When orthorhombic MnV2O5 (Cmcm) (element: O) is calculated with r2SCAN+U, the O vacancy formation energy E_vac at the surface is 3.44 eV. When cubic ordered Ge0.125Si0.875 (P-43m) is calculated with the study of doping limits (r2SCAN, against HSE06's band edges), the CBM energy minus n-type Fermi-level pinning energy is -1.45 eV and the p-type pinning level E_pin − E_VBM is -1.45 eV. We ran r²SCAN on a (331)-oriented surface of cubic Li2NiSi (F-43m) (spin-restricted) and found that its surface energy is 1.0 J m⁻². When rhombohedral Mg2ScSbO6 (R3) is calculated with r2SCAN+rVV10, the formation enthalpy is -2.8 eV per atom. When Ga2GeS (I-42d) is calculated with evGW0, the calculated E_gap is 1.6 eV. When HgCd3Te4 (I-42m) is calculated with r2SCAN+rVV10, the magnetic moment per atom is 0.0 μ_B/atom. We ran r²SCAN on a (112)-oriented surface of tetragonal MgPd5Te (P4/mmm) and found that its surface energy is 1.1 J m⁻². We ran r²SCAN on orthorhombic Sc2ZrO5 (Pnma) and found that its formation enthalpy is -3.6 eV per atom. We ran r²SCAN on a (0001)-oriented surface of trigonal Cs2Ga2Sb2O7 (P-3m1) and found that its ionization potential is 4.2 eV. When CuAlGeSe4 (I-4) is calculated with B3LYP, the mean atomic volume is 25 Å³ per atom. We ran r²SCAN on tetragonal Th2Rh2Hg (P4/mbm) and found that its density is 12.82 g cm⁻³, its formation energy ΔEcp relative to the most competing phases is 9 meV per atom, its energy of cohesion is 5.50 eV per atom and its electronic density of states at the Fermi level N(EF) is 0.58 per eV per atom. When tetragonal Zn3BeS4 (I-42m) is calculated with r2SCAN+rVV10, the area-weighted mean surface energy from the Wulff construction is 0.722 J m⁻², the dominant facet family's share of the equilibrium crystal shape (ECS) area is 68 %, the flatness of the minimum-surface-energy crystal shape is 1.02, the elongation of the equilibrium crystal habit is 1, the sphericity (Wulff construction) is 0.90 and the formation energy E_f of 5 nm NPs is -0.925 eV per atom.